Calculated properties

Task: estimate the HSE result for the (001) face of KAlS2 (C2/c) (film 5.1 angstroms in thickness) (remark: doubtful: the cells may differ in a second way, such as a distortion that only some of them made, so their differences needn't come from the stated change).
Answer: calculated smallest direct gap 3.827 eV

Q: What does optB88-vdW give for Zr substituting for Y (next to 2 Al and 6 Zn) in Y4Zn3Al (Pmmm) (1 in 16)?
A: The density of states within about 0.4 eV of the Fermi level is 0.810 states/eV per atom.

Q: What does r²SCAN give for Ga8As5N3 (I4/mmm)?
A: The formation energy is 0.33 eV per atom.

Q: What does GGA-PBEsol give for the (11-20) face of MnFe2Co (P-6m2) (film 6.1 angstroms in thickness) (remark: doubtful)?
A: The work function is 4.27 eV.

Q: What does GGA-PBEsol give for a (110)-oriented slab of WRh8 (approx. thickness: 11 Å, orientation: {100} (parent cubic basis), substitution: Co for outermost Rh)?
A: The work function is 4.47 eV.

Q: What does MS0 give for LaUW2B8 (Amm2) (remark: doubtful: it includes the strain energy of another functional's geometry)?
A: The formation energy is -0.36 eV per atom.

Task: estimate the r²SCAN result for ScMnGe (P4/nmm).
Answer: density of states within about 0.2 eV of the Fermi level 0.502 states/eV per atom, spin polarisation near the Fermi level 5.00 % and largest spin moment on one atom 2.610 μB

Q: What does LDA (VWN) give for Heusler ZrNi2Ga (Fm-3m)?
A: The density of states within about 0.2 eV of the Fermi level is 0.793 states/eV per atom and the mean Fermi velocity is 3.281 10⁵ m/s.

Q: What does DFT-LDA give for a neutral In-on-As antisite (site 1 of 2) in In4NAs3 (Amm2) (32-atom cell)?
A: The density of states within about 0.4 eV of the Fermi level is 0.205 states/eV per atom.

Q: What does r²SCAN give for a neutral Mg-on-Pd antisite (site 4 of 4) in MgTi2Pd9 (P4/mmm) (48-atom cell)?
A: The density of states within about 0.4 eV of the Fermi level is 0.444 states/eV per atom.

Q: What does rev-vdW-DF2 give for PtSeS (P2/m)?
A: The formation energy is -0.41 eV per atom.

Task: estimate the GGA-PBEsol result for sulfur substituting for phosphorus (next to 3 Mo and 3 W) in TaW2MoP4 (P3m1) (sublattice concentration 1/16).
Answer: substitution energy 0.68 eV

Q: What does HSE give for a neutral rhodium interstitial in La6RuIr2Rh (R3) (cell size N_atoms = 30)?
A: The density of states within about 0.4 eV of the Fermi level is 0.423 states/eV per atom.

Task: estimate the PBEsol+U+D3(BJ) result for the (100) face of Na2UO4 (Pbam) (film 11.4 angstroms in thickness).
Answer: electron affinity 3.41 eV

Task: estimate the r²SCAN result for the (11-20) face of LiAgC2 (P-6m2) (film 9.4 angstroms in thickness).
Answer: mean distance to the nearest neighbour 1.681 Å, distance between the film's outermost nuclei 7.704 Å and shortest distance between two atoms 1.239 Å

Task: estimate the r2SCAN+rVV10 result for VSn2Se6 (R-3) (remark: doubtful: the cells may differ in a second way, such as a distortion that only some of them made, so their differences needn't come from the stated change).
Answer: density of states within about 0.2 eV of the Fermi level 0.434 states/eV per atom